Calculated properties

We ran r2SCAN meta-GGA on ordered Hf0.25Zr0.75N in P-6m2 and found that its a-axis length is 3.176 Å and its lattice parameter c is 10.94 Å.
We ran r²SCAN+rVV10 on Ti12PtIn3 in P4/mmm and found that its DOS within ~0.4 eV of E_F is 1.264 states/eV per atom.